α-cristobalite SiO$_{2}$(101) surface with 4.9 single silanol groups per nm², band of the bend of OH bonded to Si (mixed with the motion of the slab's own bonds; Si-O stretch of OH bonded to Si; the lower in wavenumber of 2 such; 2 modes per cell) at the reacting site after the step O-H* + HfCl4 → O-HfCl3* + HCl, lateral cell size 1.6 nm² / rev-vdW-DF2 (remark: such values missed their lab check in r2SCAN+rVV10; the product may have lower forms; less sure, as it couples to atoms that were held) / intensity-weighted mean harmonic frequency: 847 cm^-1
pristine Ru(0001), band of the rock of CH2 bonded to C and two Ru (mixed with the wag of CH2 bonded to C and two Ru; twist of CH2 bonded to C and two Ru; the highest in wavenumber of 3 such; one mode per cell) at the reacting site after the step Et* → CH2=CH2* + H* (earlier: Et is adsorbed alone), lateral cell size 1.0 nm² / rev-vdW-DF2 (remark: such values missed their lab check in r2SCAN+rVV10; the product may have lower forms) / harmonic normal-mode frequency: 1084 cm^-1
aminated monoclinic HfO2(001), with 3.8 bridging NH2 and 3.8 bridging OH per nm², loss peak (mostly the bend of OH bonded to two Hf) in the infrared difference spectrum (after less before, reacting groups only, field normal to the surface, 20 cm-1 line width) of the step N-H* + MoO2Cl2 → N-MoO2Cl* + HCl, 1.1 nm² cell / r2SCAN+rVV10 (remark: such values missed their lab check in r2SCAN+rVV10; the product may have lower forms) / harmonic normal-mode frequency: 1212 cm^-1